DFT results

K₂H₄PN (space group Pm, monoclinic)
functional: PBEsol
remark: doubtful
m_h* (harmonic average over directions): 2.704 m_0